| Compound | Space group | Case | Functional | Remark | Result |
|---|---|---|---|---|---|
| Al3PAs2 | P63mc | - | PET-OMat-S+D3(BJ) (machine-learned potential) | without LO-TO splitting | highest phonon wavenumber at q = 0 (without LO–TO splitting) 458 cm⁻¹ |
| NaTi2Ni6O13 | R-3 | - | r2SCAN | - | magnetization M 0.32 Bohr magnetons per atom |
| ordered Ge1.5Si1.5N4 | R3 | (0001) biaxial strain, ε = -1.5% | PBE | - | conduction-band effective mass 0.38 m_0 |
| ScInAlN3 | P3m1 | - | PBEsol | without LO-TO splitting | highest phonon wavenumber at q = 0 (without LO–TO splitting) 662 cm⁻¹ |
| La2Pd3IrSi4 | P4mm | - | PET-MAD-S 1.6 (machine-learned potential) | - | elastic constant C44 54.31 GPa; Voigt-Reuss-Hill Poisson ratio ν_VRH 0.337; v_L (polycrystal) 4.579 km/s; transverse wave speed c_T in a polycrystalline solid 2.269 km/s; Debye temperature (elastic) 288.4 K |
| La2Co2I | P-6m2 | - | PET-OMat-S (machine-learned potential) | - | incompressibility 51 GPa |
| GeSb2Se4 | - | sheet | r2SCAN | doubtful | VBM depth below vacuum 5.87 eV |
| SnPbSSe | Pm | ε_[010] = -1.5%, uniaxial | rev-vdW-DF2 | doubtful: the k-points may have missed a band edge, or a crossing of bands | reciprocal of the direction-averaged inverse hole effective mass 0.492 m_0 |
| Pb3S2Se | I4/mmm | (001) biaxial strain, ε = +0.8% | SevenNet-l3i5 (machine-learned potential) | - | volume 28.5 Å³ per atom |
| HfTiV2O8 | P2 | (001) biaxial strain, ε = +1.6% | MACE-MPA-0 (machine-learned potential) | - | strain energy 4.349 meV per atom; average in-plane stress (tensile positive) 3.526 GPa |
| ordered W0.5Mo0.5N | Pmc21 | (010) biaxial strain, ε = -1.6% | WC | - | electronic DOS in a window of about ±0.2 eV centered on the Fermi energy 0.416 states/eV per atom; strain energy 11.96 meV per atom; average in-plane stress (tensile positive) -12.12 GPa |
| PtSe2 | - | sheet, uniaxial ΔL/L_0 = +0.5% along the in-plane direction orthogonal to a shortest lattice vector | PET-OMAD-S (machine-learned potential) | without LO-TO splitting | highest phonon wavenumber at q = 0 (without LO–TO splitting) 236 cm⁻¹ |